DFT results

## CuPtF6 [P-1]
r²SCAN results
cohesive energy with spin-orbit coupling: 3.46 eV/atom

## Y2AuO2 [I4/mmm]
r²SCAN results
interband ε2 (3 eV): 2.9
interband ε2 (5 eV): 6.1

## Ba3O2Br2 [C2/m]
r2SCAN+rVV10 results
volume: 30 Å³/atom

## Mg2Zr2Ir3 [R-3m]
r²SCAN results
resistivity times mean free path along worst axis: 21.2 ×10⁻¹⁶ Ω m²

## C6H5IN2O2 [P-1]
r2SCAN+rVV10 results
bulk modulus: 16 GPa

## Rb3LaSm2S6 [C2/m]
r2SCAN+rVV10 results
remark: 4f levels left out
calculated band gap: 2.7 eV

## SrRh2Ga3 [P6/mmm]
r²SCAN results
wavelength (dip in reflectance): 620 nm
reflectance (dip in reflectance): 38 %

## Mg3Zn2In2 [C2/m]
r²SCAN results
volume: 21 Å³/atom

## LaIBr2 [Cmcm]
r2SCAN+SOC results
valence spin splitting: 0.00 meV
valence spin splitting coefficient α: 0.00 eV Å
conduction spin splitting: 0.00 meV
conduction spin splitting coefficient α: 0.00 eV Å

## Hf2Cu5Zn5 [Pmmm]
r²SCAN results
permittivity at 633 nm (ε1): -9.7
permittivity at 633 nm (ε2): 17

## Rb3NaAg2As2 [Pm]
r2SCAN+rVV10 results
formation energy: -0.4 eV/atom

## Cs2CdSnBr6 [Fm-3m]
r2SCAN+rVV10 results
distance to the next valence band: 1.41 eV

## K2Pt(CN)4Br2 [P21/c]
r2SCAN shifted to the HSE06 gap results
refractive index at 589 nm (at 3° from c): 1.75
refractive index at 589 nm (nearly perpendicular to the bc plane): 1.81
refractive index at 589 nm (along b): 2.00

## Ba3Sn5 [Fdd2]
r²SCAN results
nearest neighbours (Sn–Sn): 2.86 Å
nearest neighbours (Ba–Sn): 3.65 Å

## TiRhIrGa [F-43m]
r²SCAN results
mean Bader basin volume (Ti): 8.8 Å³
mean Bader basin volume (Rh): 16.8 Å³
mean Bader basin volume (Ir): 20.1 Å³
mean Bader basin volume (Ga): 11.3 Å³

## La4Zn2GaAl [R-3m]
r²SCAN results
states at the Fermi level per eV per atom of its element (La 5d): 1.23
states at the Fermi level per eV per atom of its element (La 4f): 0.12
states at the Fermi level per eV per atom of its element (Zn 3d): 0.013
states at the Fermi level per eV per atom of its element (Ga 4s): 0.040
states at the Fermi level per eV per atom of its element (Ga 4p): 0.49
states at the Fermi level per eV per atom of its element (Al 3p): 0.44